DFT results

| Formula | Symmetry | Method | Remark | Result |
|---|---|---|---|---|
| CaGaAlSe4 | P4/nbm | r2SCAN+rVV10 | - | second-order elastic constant C11 54.4 GPa; second-order elastic constant C12 32.0 GPa; second-order elastic constant C13 19.8 GPa; second-order elastic constant C33 117 GPa; second-order elastic constant C44 24.1 GPa; second-order elastic constant C66 25.4 GPa |
| SrRhPdGa2 | I-4m2 | r2SCAN | - | second-order elastic constant C11 132 GPa; second-order elastic constant C12 64.5 GPa; second-order elastic constant C13 55.4 GPa; second-order elastic constant C33 97.1 GPa; second-order elastic constant C44 46.5 GPa; second-order elastic constant C66 58.7 GPa |
| Zr3AgGa3 | C2/m | r2SCAN | - | second-order elastic constant C11 210 GPa; second-order elastic constant C12 95.1 GPa; second-order elastic constant C13 70.2 GPa; second-order elastic constant C22 178 GPa; second-order elastic constant C23 93.4 GPa; second-order elastic constant C33 201 GPa |
| monoclinic Ni8Ir2Zn | C2/m, No. 12 | r2SCAN | - | second-order elastic constant C11 379 GPa; second-order elastic constant C12 181 GPa; second-order elastic constant C13 116 GPa; second-order elastic constant C22 315 GPa; second-order elastic constant C23 180 GPa; second-order elastic constant C33 382 GPa |
| tetragonal Zr5Ga2Sb | I4/mcm, No. 140 | r2SCAN | - | second-order elastic constant C11 214 GPa; second-order elastic constant C12 74.3 GPa; second-order elastic constant C13 78.7 GPa; second-order elastic constant C33 175 GPa; second-order elastic constant C44 65.2 GPa; second-order elastic constant C66 70.9 GPa |
| orthorhombic Mn2Ru3Al | Cmmm, No. 65 | r2SCAN | - | second-order elastic constant C11 393 GPa; second-order elastic constant C12 79.5 GPa; second-order elastic constant C13 162 GPa; second-order elastic constant C22 395 GPa; second-order elastic constant C23 159 GPa; second-order elastic constant C33 320 GPa |
| orthorhombic ZrRuIrZn | Pmmm, No. 47 | r2SCAN | - | second-order elastic constant C44 105 GPa; second-order elastic constant C55 113 GPa; second-order elastic constant C66 93.0 GPa |
| orthorhombic barium sulfate (BaSO4) | Pnma, No. 62 | r2SCAN | - | second-order elastic constant C44 6.9 GPa; second-order elastic constant C55 29.1 GPa; second-order elastic constant C66 25.0 GPa |
| C20H10La2O18 | P-1 | r2SCAN+rVV10 | - | second-order elastic constant C24 -19.9 GPa; second-order elastic constant C25 5.5 GPa; second-order elastic constant C26 -10.6 GPa; second-order elastic constant C34 -4.5 GPa; second-order elastic constant C35 -0.9 GPa; second-order elastic constant C36 -5.2 GPa |
| CsCr5Te8 | C2/m | r2SCAN+rVV10 | - | second-order elastic constant C46 5.4 GPa |
| orthorhombic NiCoFeO4 | Imma, No. 74 | r2SCAN+U | - | second-order elastic constant C11 327 GPa; second-order elastic constant C12 120 GPa; second-order elastic constant C13 154 GPa; second-order elastic constant C22 304 GPa; second-order elastic constant C23 167 GPa; second-order elastic constant C33 291 GPa |
| orthorhombic InGa2 | Imma, No. 74 | r2SCAN | elastically unstable | second-order elastic constant C44 -20.1 GPa; second-order elastic constant C55 13.0 GPa; second-order elastic constant C66 1.5 GPa |
| orthorhombic zinc metastannate (ZnSnO3) | Pnma, No. 62 | r2SCAN | - | second-order elastic constant C44 92.3 GPa; second-order elastic constant C55 92.9 GPa; second-order elastic constant C66 71.6 GPa |
| triclinic VP2S6 | P1, No. 1 | r2SCAN+rVV10 | - | second-order elastic constant C11 87.0 GPa; second-order elastic constant C12 25.4 GPa; second-order elastic constant C13 3.2 GPa; second-order elastic constant C22 89.0 GPa; second-order elastic constant C23 2.7 GPa; second-order elastic constant C33 30.8 GPa |
| orthorhombic NiIrSi2 | Pmc2_1, No. 26 | r2SCAN | - | second-order elastic constant C11 213 GPa; second-order elastic constant C12 177 GPa; second-order elastic constant C13 174 GPa; second-order elastic constant C22 321 GPa; second-order elastic constant C23 107 GPa; second-order elastic constant C33 396 GPa |
| monoclinic Mg2Ta2VO8 | C2/c, No. 15 | r2SCAN+U | - | second-order elastic constant C46 -3.1 GPa |